Computed values

Task: estimate the r2SCAN+rVV10 result for LiCsGeP₂ in C2/m, #12.
Answer: formation enthalpy -0.48 eV/atom

Q: What does r2SCAN+rVV10 give for PaSc₂Rb₂Te₆ in C2/m, #12?
A: The NN Sc–Te separation is 2.95 angstrom, the NN Pa–Te separation is 3.07 angstrom and the NN Rb–Te separation is 3.60 angstrom.

Task: estimate the r²SCAN result for ZnPtRhTi in I4̄m2, #119.
Answer: electronic density of states N(EF) with SO coupling 0.32 per eV per atom and cohesive energy per atom with spin-orbit coupling (SOC) 5.00 eV/atom

Q: What does r²SCAN give for MnCo2NiGa4 in R-3m?
A: The Bader partial charge averaged over Mn sites is 0.40 e, the Bader partial charge averaged over Co sites is -0.35 e, the Bader partial charge averaged over Ni sites is -0.36 e and the Bader partial charge averaged over Ga sites is 0.17 e.